DFT results

Crystal, Space group, Functional, Cell volume per atom [Å3/atom]
NiZnCl6, "R-3, no. 148", DFT-PBEsol, 19.6